C13H14BrN3O2 (P-1) was studied in r2SCAN+rVV10, where its electron density of states mass equals 5.5 m_e, its effective density of conduction states at 300 K equals 3.3e+20 per cm³, its distance to the next conduction band equals 0.07 eV, its hole mass equals 7.3 m_e, its hole density of states mass equals 6.1 m_e and its effective density of valence states at 300 K equals 3.8e+20 per cm³.
Within r2SCAN+rVV10, PaTlRbCl6 (P-31c) is found to have an electron density of states mass of 15 m_e, an effective density of conduction states at 300 K of 1.4e+21 per cm³, a distance to the next conduction band of its spin of 0.00 eV, a distance to the conduction bottom of the other spin of 0.32 eV, a hole density of states mass of 21 m_e and an effective density of valence states at 300 K of 2.5e+21 per cm³.